Calculated properties

We ran HSE06 on La2Se5 [Cmcm] and found that its computed VBM–CBM gap is 0.0 eV.
We ran r2SCAN on Ag1 Al3 Ni2 [P4/mmm] and found that its computed VBM–CBM gap is 0.0 eV.
We ran HSE06 on CoNbTe5 [Cmcm] and found that its computed VBM–CBM gap is 0.0 eV.
When Cu2 Mn1 Se4 Si1 [I-42m] is calculated with HSE06, the computed VBM–CBM gap is 2.0 eV.